Ni4ScP3 (001) surface (space group Pnma, No. 62) by r2SCAN -> surface energy 1.38 J m⁻²